Q: What does r2SCAN+rVV10 give for Si(OEt)4 adsorbed on bare Si0.5Ge0.5(100), with buckled dimers (p(2×2)) (not dissociated, surface concentration 0.82E14 cm-2) (remark: one random arrangement of the alloy)?
A: The net Bader charge of the adsorbate is -0.14 e and the adsorbate-induced shift of the vacuum level is -1.09 eV.

Task: estimate the r2SCAN+rVV10 result for Si(OEt)4 adsorbed on β-Si3N4(0001) with 6.0 F and 6.0 NH per nm² (not dissociated, surface concentration 0.67E14 cm-2).
Answer: net Bader charge of the adsorbate 0.05 e and adsorbate-induced shift of the vacuum level -0.78 eV

Q: What does rev-vdW-DF2 give for PF₃* on Al-terminated RuAl(100) precovered with 7.4 Al*/nm² (surface cell area 1.07 nm²)?
A: The net Bader charge of the adsorbate is -0.29 e, the change in work function due to adsorption is 0.02 eV and the wavenumber of the stiffest harmonic adsorbate mode is 822 cm-1.

Task: estimate the rev-vdW-DF2 result for adsorbed Hf(NH₂)Cl on Hf/N-terminated HfN(100) (remark: the program warned about an electronic state).
Answer: net Bader charge of the adsorbate -0.30 e, ΔΦ (after minus before adsorption) at one adsorbate per 1.03 nm² 0.11 eV and wavenumber of the stiffest harmonic adsorbate mode 3396 cm-1

Task: estimate the r2SCAN+rVV10 result for NH₃/fluorinated rutile-GeO₂(110) (F_t 5.6 nm⁻², F_br 5.6 nm⁻²) (not dissociated, surface concentration 0.93E14 cm-2).
Answer: net Bader charge of the adsorbate 0.08 e and adsorbate-induced shift of the vacuum level -0.62 eV

Task: estimate the r2SCAN+rVV10 result for In(acac)3 adsorbed on amorphous InGaZnO4 with 6.9 OH per nm² (not dissociated, surface concentration 0.43E14 cm-2) (remark: partly dissociated, with a bond stretched by over 18%; one small patch, and a learned potential made the glass; the surface is metastable, as it has a lower form; a bond of the surface opens).
Answer: net Bader charge of the adsorbate -0.03 e and adsorbate-induced shift of the vacuum level -0.22 eV

Task: estimate the rev-vdW-DF2 result for CHCCH adsorbed on Ru(10-11).
Answer: net Bader charge of the adsorbate -0.79 e, ΔΦ (after minus before adsorption) at one adsorbate per 0.93 nm² -0.43 eV and wavenumber of the stiffest harmonic adsorbate mode 2997 cm-1

Task: estimate the r2SCAN+rVV10 result for pyridine adsorbed on bare CoSi2(111), ending in a Si-Co-Si trilayer (not dissociated, surface concentration 0.91E14 cm-2).
Answer: net Bader charge of the adsorbate -0.08 e and adsorbate-induced work function change -1.77 eV